defect chalcopyrite HgGa2Se4 by PBEsol -> effective mass of electrons 0.10 m_e
Ge4ScBi3Te10 (space group Pm, monoclinic) by PBEsol (remark: doubtful) -> effective mass of electrons 0.15 m_e
Sn2Ge3SiN8 (space group Cm, monoclinic) by PBE -> effective mass of electrons 0.18 m_e
GeSi2O6 (space group C2, monoclinic) by PBE+D3 -> effective mass of electrons 0.53 m_e
Mg6ZnO7 (space group R-3m, rhombohedral), -2.25% biaxial strain in the (10-10) plane by PBE -> effective mass of electrons 0.44 m_e
SnGe2O6 (space group C222, orthorhombic) by PBE -> effective mass of electrons 0.39 m_e
MgCdSn2P4 (space group I-4), +3% biaxial strain in the (001) plane, other dimensions held by PBEsol -> effective mass of electrons 0.06 m_e
c-BN, at 3 GPa by optB88-vdW -> effective mass of electrons 0.39 m_e
Hf2ZrTiO8 (space group Cmm2, orthorhombic) by PBE (remark: doubtful) -> effective mass of electrons 1.48 m_e
Cd3SSe2 (space group R3, rhombohedral), +2% biaxial strain in the (0001) plane by GLLB-SC -> effective mass of electrons 0.12 m_e
Al3P2As (space group Imm2) by r²SCAN+D3(BJ) (remark: doubtful) -> effective mass of electrons 0.32 m_e
NaBiF4 (space group R-3m, rhombohedral) by LDA (remark: doubtful) -> effective mass of electrons 1.38 m_e